Calculated properties

Formula, Symmetry, Case, Theory, Remark, Vibrational energy ħω of Ar in the fixed host (lowest of three modes) [meV], Vibrational energy ħω of Ar in the fixed host (middle of three modes) [meV], Vibrational energy ħω of Ar in the fixed host (highest of three modes) [meV]
IrAl, Pm-3m, "Ar trapped at a vacancy of Al, Ar next to 8 Ir and 6 Al", r2SCAN, "the real crystal is probably full of vacancies, unlike this ideal one", 35, 35, 35